Computed values

crystal, symmetry, theory, result
UFeAl, #189, PET-OMat-S (machine-learned potential), elastic constant C44 74.00 GPa; Hill-averaged Poisson ratio 0.394
Co5Al, #123, PET-OMat-S (machine-learned potential), elastic constant C44 154.0 GPa; Hill-averaged Poisson ratio 0.316; polycrystalline P-wave velocity 5.891 km s⁻¹; vt (polycrystal) 3.055 km s⁻¹; θD from elastic constants 454.8 K
Rb2Sc2Sb2S, #139, PET-MAD-S 1.6 (machine-learned potential), elastic constant C44 9.97 GPa; Hill-averaged Poisson ratio 0.227; polycrystalline P-wave velocity 3.718 km s⁻¹; vt (polycrystal) 2.210 km s⁻¹; θD from elastic constants 228.8 K
Nb2Ir2In, P4/mbm, MACE-MPA-0 (machine-learned potential), elastic constant C44 77.92 GPa; Hill-averaged Poisson ratio 0.360
MnRu2PtNi4, P4/mmm, PBEsol, elastic constant C44 161.3 GPa; Hill-averaged Poisson ratio 0.301; polycrystalline P-wave velocity 5.769 km s⁻¹; vt (polycrystal) 3.078 km s⁻¹; θD from elastic constants 448.1 K
NaCuSe, #194, SevenNet-l3i5 (machine-learned potential), elastic constant C44 9.42 GPa; Hill-averaged Poisson ratio 0.308; polycrystalline P-wave velocity 3.823 km s⁻¹; vt (polycrystal) 2.015 km s⁻¹; θD from elastic constants 245.6 K
Co8Ga, #139, MACE-MPA-0 (machine-learned potential), elastic constant C44 122.0 GPa; Hill-averaged Poisson ratio 0.296; polycrystalline P-wave velocity 5.752 km s⁻¹; vt (polycrystal) 3.097 km s⁻¹; θD from elastic constants 459.4 K
NbMoMgC, #164, PET-OMAD-S (machine-learned potential), elastic constant C44 72.27 GPa; Hill-averaged Poisson ratio 0.238; polycrystalline P-wave velocity 6.014 km s⁻¹; vt (polycrystal) 3.527 km s⁻¹; θD from elastic constants 474.0 K
Sr4Sc2C, #141, SevenNet-l3i5 (machine-learned potential), elastic constant C44 16.17 GPa; Hill-averaged Poisson ratio 0.281; polycrystalline P-wave velocity 3.834 km s⁻¹; vt (polycrystal) 2.118 km s⁻¹; θD from elastic constants 214.7 K
MgHg2Zn2Se5, #160, PBEsol, elastic constant C44 14.78 GPa; Hill-averaged Poisson ratio 0.355; polycrystalline P-wave velocity 3.538 km s⁻¹; vt (polycrystal) 1.677 km s⁻¹; θD from elastic constants 190.5 K
Fe2Co3Pt, #164, PET-OMat-S (machine-learned potential), elastic constant C44 64.47 GPa; Hill-averaged Poisson ratio 0.333; polycrystalline P-wave velocity 4.968 km s⁻¹; vt (polycrystal) 2.486 km s⁻¹; θD from elastic constants 361.1 K
Ag4Cu5, #139, MACE-MPA-0 (machine-learned potential), elastic constant C44 55.15 GPa; Hill-averaged Poisson ratio 0.376; polycrystalline P-wave velocity 3.781 km s⁻¹; vt (polycrystal) 1.684 km s⁻¹; θD from elastic constants 230.7 K
Nb8Cd, #139, SevenNet-0 (machine-learned potential), elastic constant C44 9.56 GPa; Hill-averaged Poisson ratio 0.470; polycrystalline P-wave velocity 4.374 km s⁻¹; vt (polycrystal) 1.040 km s⁻¹; θD from elastic constants 133.0 K
Ta2Nb2CrN5, #187, PET-OMat-S (machine-learned potential), elastic constant C44 130.8 GPa; Hill-averaged Poisson ratio 0.252; polycrystalline P-wave velocity 7.132 km s⁻¹; vt (polycrystal) 4.108 km s⁻¹; θD from elastic constants 618.7 K
Mg2In2O5, #194, MACE-MPA-0 (machine-learned potential), elastic constant C44 45.80 GPa; Hill-averaged Poisson ratio 0.346; polycrystalline P-wave velocity 6.013 km s⁻¹; vt (polycrystal) 2.914 km s⁻¹; θD from elastic constants 410.4 K
Nb2Mn3Co, #166, MACE-MPA-0 (machine-learned potential), elastic constant C44 63.02 GPa; Hill-averaged Poisson ratio 0.336; polycrystalline P-wave velocity 5.319 km s⁻¹; vt (polycrystal) 2.645 km s⁻¹; θD from elastic constants 376.2 K